Simulation summary

MgRh₂NiC (P4/mmm) (-2.4% (110) biaxial strain) was studied in r²SCAN (remark: without LO-TO splitting), where its highest optical phonon frequency at Γ equals 638 cm-1. Within MACE-MPA-0 (machine-learned potential), CdSc₂O (R3m) (remark: without LO-TO splitting) is found to have a highest optical phonon frequency at Γ of 355 cm-1. Sr6HfO8 (Fm-3m) was studied in PET-OMAD-S (machine-learned potential) (remark: without LO-TO splitting), where its highest optical phonon frequency at Γ equals 567 cm-1. Within GGA-PBEsol, In₅SnSb₃Te (P1) ([010] axis strained uniaxially by -1.2%) (remark: without LO-TO splitting) is found to have a highest optical phonon frequency at Γ of 188 cm-1.